First-principles data

According to DFT (PBEsol), a (0001)-oriented beta-trisilicon tetranitride surface (film thickness 4.4 Å) has an ionization potential (IP) of 5.85 eV.
According to optB88-vdW, a (11-20)-oriented PbCdSeTe surface [P3m1, no. 156] (film thickness 6.9 Å) has an ionization potential (IP) of 5.20 eV.
At the HSE06 hybrid DFT level, a sheet of Bi2SSeTe (remark: doubtful) shows an ionization potential (IP) of 6.33 eV.
According to PBE+D3(BJ), the (110) surface of diamond (carbon) (6.3 Å layer with hydrogen surface passivation) has an ionization potential (IP) of 3.32 eV.
At the r2SCAN meta-GGA level, the (11-20) surface of SnPbSTe [R3m] (4.4 Å film) shows an ionization potential (IP) of 4.82 eV.
At the DFT-LDA level, the (010) surface of aluminum orthoniobate (AlNbO4) [Pnc2, no. 30] (film thickness 6.9 Å) shows an ionization potential (IP) of 7.73 eV.
At the DFT (PBE) level, the (11-20) surface of InGaAsSb [R3m] (6.6 Å film) shows an ionization potential (IP) of 4.76 eV.
According to PBE+D3(BJ), a nanosheet of PtSnSe4 [P2/m, no. 10] (number of layers: 1) has an ionization potential (IP) of 5.44 eV.
At the WC level, a nanosheet of Mo3SeS5 (remark: doubtful) shows an ionization potential (IP) of 6.02 eV.
According to DFT-LDA, a (11-20)-oriented PbSbAsO6 surface [P312, no. 149] (film thickness 5.1 Å) has an ionization potential (IP) of 6.93 eV.
According to PBE+D3(BJ), a nanosheet of 1T-stannic selenide [P-3m1, no. 164] (5 monolayers) has an ionization potential (IP) of 5.82 eV.
At the PBE+D3(BJ) level, the (11-20) surface of wurtzite MgTe [P63mc] (13.8 Å film) shows an ionization potential (IP) of 5.84 eV.
According to PBE+D3(BJ), a nanosheet of SnZrS4 [P2/m, no. 10] (4 monolayers) has an ionization potential (IP) of 6.46 eV.
At the DFT (PBE) level, a (11-20)-oriented Cd5S3SeTe surface [R3m, no. 160] (film thickness 6.4 Å) shows an ionization potential (IP) of 5.48 eV.
At the revPBE level, a (100)-oriented CuNaSe surface [P4/nmm, no. 129] (film thickness 10.1 Å) shows an ionization potential (IP) of 3.33 eV.
According to vdW-DF-cx, a (11-20)-oriented delafossite copper indium oxide surface (film thickness 8.4 Å) has an ionization potential (IP) of 4.64 eV.
According to optB86b-vdW, a nanosheet of PtSnS2Se2 [P2/m, no. 10] (number of layers: 1) has an ionization potential (IP) of 6.08 eV.
According to HSE06@PBE, the (010) surface of PbSnS2 [Amm2] (4.1 Å film) has an ionization potential (IP) of 5.47 eV.
At the HSE06@PBE level, a nanosheet of GaAl3TeSeS2 (remark: doubtful) shows an ionization potential (IP) of 5.49 eV.
At the LAK level, a nanosheet of Pt2Sn2S4TeSe3 (remark: doubtful) shows an ionization potential (IP) of 5.49 eV.
At the HSE06@PBE level, a nanosheet of tin(II) sulfate (SnSO4) [Pnma, no. 62] (number of layers: 1) shows an ionization potential (IP) of 8.98 eV.
At the DFT-LDA level, a (110)-oriented zinc blende cadmium(II) telluride surface (film thickness 4.5 Å) shows an ionization potential (IP) of 5.49 eV. In the lab, it shows an ionisation energy of 5.78 eV ((110) face, photothreshold).
At the HSE06@PBE level, Sn replacing In in a sheet of InBiS3 (substituted fraction x = 1/7) (remark: doubtful) shows an ionization potential (IP) of 5.52 eV.
According to DFT (PBE), a (11-20)-oriented LuYLa2O6 surface [P3m1, no. 156] (film thickness 3.8 Å) has an ionization potential (IP) of 4.48 eV.